{"compound": "Cs2Cu2ThS4", "space_group": "C2/m", "system": "neutral copper vacancy", "method": "DFT-r2SCAN", "ΔM_tot per vacancy [Bohr magnetons]": 0.00}
{"compound": "La3BiSe6", "space_group": "Pnnm", "system": "neutral Se vacancy", "method": "r2SCAN+rVV10", "ΔM_tot per vacancy [Bohr magnetons]": 0.00}